Simulation summary

- amorphous Hf58Y33Si9 oxynitride with 22% N: r2SCAN (remark: a learned potential made the glass) total dielectric constant (electronic + ionic) 19.7
- a-BCaAlOx (B:Ca:Al = 36:36:28): r2SCAN with HSE06's shift (remark: a learned potential made the glass) theoretical E_g (Tauc) 6.22 eV, n (λ = 633 nm) 1.641
- a-Si-La-Al-O-N (cation ratio Si:La:Al = 61:34:5, N/(N+O) = 0.19): r2SCAN with HSE06's shift (remark: a learned potential made the glass) n (λ = 633 nm) 1.826
- amorphous Al68Si32 oxide: r2SCAN (remark: a learned potential made the glass) total dielectric constant (electronic + ionic) 7.29